Computed values

BaSrBiSbO6 in R3 by r2SCAN meta-GGA -> largest longitudinal piezoelectric stress constant 1.55 C m⁻², hydrostatic piezoelectric strain coefficient (magnitude) 5.8 pC/N
AgZnAsO4 in I-4 by r2SCAN meta-GGA -> largest longitudinal piezoelectric stress constant 0.65 C m⁻², maximum longitudinal piezoelectric strain coefficient 19.8 pC/N, highest shear-mode piezoelectric charge coefficient 63.6 pC/N, hydrostatic piezoelectric strain coefficient (magnitude) 0.0 pC/N, maximum longitudinal g coefficient 223 mV m/N, largest squared thickness coupling factor 7.4 %
MgCdGe₂As₄ in I4̄ by r2SCAN+rVV10 and r2SCAN -> largest longitudinal piezoelectric stress constant 0.07 C m⁻², maximum longitudinal piezoelectric strain coefficient 1.0 pC/N, highest shear-mode piezoelectric charge coefficient 2.3 pC/N, hydrostatic piezoelectric strain coefficient (magnitude) 0.0 pC/N, maximum longitudinal g coefficient 8.4 mV m/N, largest squared thickness coupling factor 0.0 %
hilgardite-1A (Ca2B5O9Cl·H2O) in P1 by r2SCAN meta-GGA -> largest longitudinal piezoelectric stress constant 0.86 C m⁻², maximum longitudinal piezoelectric strain coefficient 7.8 pC/N, highest shear-mode piezoelectric charge coefficient 11.1 pC/N, hydrostatic piezoelectric strain coefficient (magnitude) 4.1 pC/N, maximum longitudinal g coefficient 113 mV m/N, largest squared thickness coupling factor 7.6 %
CaBiGaB₂O₇ in Cmm2 by r2SCAN meta-GGA -> largest longitudinal piezoelectric stress constant 0.59 C m⁻², maximum longitudinal piezoelectric strain coefficient 4.4 pC/N, highest shear-mode piezoelectric charge coefficient 12.8 pC/N, hydrostatic piezoelectric strain coefficient (magnitude) 0.2 pC/N, maximum longitudinal g coefficient 19.4 mV m/N, largest squared thickness coupling factor 0.6 %
LaNb₃O₉ in C2 by r2SCAN meta-GGA -> largest longitudinal piezoelectric stress constant 9.14 C m⁻², hydrostatic piezoelectric strain coefficient (magnitude) 28.0 pC/N, maximum longitudinal g coefficient 58.8 mV m/N, largest squared thickness coupling factor 38.5 %, square of the largest thickness-shear coupling factor k 63.1 %, largest effective transverse piezoelectric coefficient of a clamped film 9.15 C m⁻²
ZnFeSn₂O₆ in P1 by r2SCAN+U and HSE06 -> largest longitudinal piezoelectric stress constant 0.79 C m⁻², maximum longitudinal piezoelectric strain coefficient 12.9 pC/N, highest shear-mode piezoelectric charge coefficient 22.5 pC/N, hydrostatic piezoelectric strain coefficient (magnitude) 3.6 pC/N, maximum longitudinal g coefficient 95.7 mV m/N, largest squared thickness coupling factor 2.6 %
C3H10Mn2N2Se2 in Cmc21 by r2SCAN+rVV10 and HSE06 -> largest longitudinal piezoelectric stress constant 0.30 C m⁻², maximum longitudinal piezoelectric strain coefficient 8.6 pC/N, highest shear-mode piezoelectric charge coefficient 7.8 pC/N, hydrostatic piezoelectric strain coefficient (magnitude) 5.4 pC/N, maximum longitudinal g coefficient 174 mV m/N, largest squared thickness coupling factor 4.4 %